Calculated properties

r2SCAN gives P at the Σ13 (510)[001] symmetric tilt grain boundary in bcc Mo (segregation site: most open Mo, boundary area per solute atom = 0.76 nm²) (remark: this method missed its lab check) an E_seg relative to a substitutional site in bulk Mo (negative if bound) of 0.41 eV.